Crystal; Space group; Method; Remark; Energy of formation [eV per atom]
HfNb₂N; P4/nmm; r2SCAN; -; -0.90
Mg₂ZrTiIr₂Zn₂; P4̄m2; rev-vdW-DF2; -; -0.48
MgGeAl₂In₂S₈; Cm; r2SCAN; -; -0.93
CsRb₂ReO₄; I4̄2m; SCAN; doubtful: it includes the strain energy of another functional's geometry; -1.79
TaTiV₅Pd; Immm; r2SCAN; -; 0.00
ErAuAg₄; F4̄3m; PET-OMat-S (machine-learned potential); not the ground state; -0.21
RuPtP; F4̄3m; SCAN; doubtful: it includes the strain energy of another functional's geometry; -0.59
Fe₃PtNi₂; Cmmm; SCAN; doubtful: it includes the strain energy of another functional's geometry; -0.28
Mg₂PtSn; Cmc2₁; TM; doubtful: it includes the strain energy of another functional's geometry; -0.55
Zr₂GaB; R3̄m; MACE-MPA-0 (machine-learned potential); -; -0.50
SrCaSb4O8; Cm; LDA; doubtful: it includes the strain energy of another functional's geometry; -2.15
U2Rh2In; P4/mbm; r2SCAN; doubtful; -0.57
HgCu₄S₅; I4̄; SevenNet-0 (machine-learned potential); -; -0.15
Ta₄Ni; I4/m; RPA@r2SCAN; -; 0.03
MgFeCl₆; R3̄; PBEsol; doubtful; -1.03
Ca3FeRuSe8; R3m; r2SCAN; -; -0.84